Calculated properties

Compound  Functional  d_reactant(Zn-N), leaving ligand [angstrom]  Total Wiberg-Mayer bond order to the dissociating ligand  Relaxed force constant of the dissociating bond [N/m]  q_Bader(leaving ligand) in the reactant [e]  Vertical electronic dissociation energy (unrelaxed fragments) [kJ/mol]
the gas-phase reaction ZnCl(NHtBu) → ZnCl + NHtBu  PBE0-D3(BJ)  1.796  0.58  300  -0.49  317
gas-phase reaction ZnH(NH2) → ZnH + NH2  PBE0-D3(BJ)  1.805  0.48  298  -0.55  364